Task: estimate the HSE06 result for Cs2AcLaS4 in P2/m.
Answer: a-axis length 7.629 Å, b-axis lattice constant 4.403 Å, c 8.465 Å, theoretical density 4.652 g/cm3, average nearest-neighbor distance ⟨dNN⟩ 3.102 Å and conventional-cell β 107.5 °

Task: estimate the GGA-PBEsol result for AcScSO6 in P312, no. 149.
Answer: bulk modulus B0 146 GPa

Task: estimate the SG4 result for Ag2GaAlO4 in Pmma (remark: doubtful).
Answer: harmonic mean of the directional hole effective masses 1.565 m₀

Q: What does r²SCAN give for Nb2Cr3Mo in R-3m (-1% biaxial strain in the (0001) plane)?
A: The lattice strain perpendicular to the (0001) planes is 1.157 %.

Task: estimate the LDA result for PNO in Cc, no. 9 ((001)-plane biaxial strain: +1%).
Answer: cell volume per atom 12 Å³/atom

Q: What does r²SCAN give for Be2Mg2Se3Te in R3m, no. 160 (uniaxial strain ∥ [1-100]: +1%)?
A: The E_strain is 0.468 meV per atom and the uniaxial stress (tension positive) is 0.644 GPa.

Q: What does r²SCAN give for Pd2Tl3 in P-3m1, no. 164 ((10-10)-plane biaxial strain: -1.6%) (remark: without LO-TO splitting)?
A: The ω_max(Γ) is 158 cm⁻¹.

Task: estimate the LDA result for BaSr2Y4O9 in R3, no. 146 (remark: doubtful: it includes the strain energy of another functional's geometry).
Answer: formation energy -3.5 eV per atom